{"formula": "Sr2GaSbO6", "sg": "R-3, no. 148", "xc": "DFT-HSE06", "theoretical direct band gap [eV]": 3.30}
{"formula": "Cs3BiF6", "sg": "Fm-3m", "xc": "DFT-HSE06", "theoretical direct band gap [eV]": 6.06}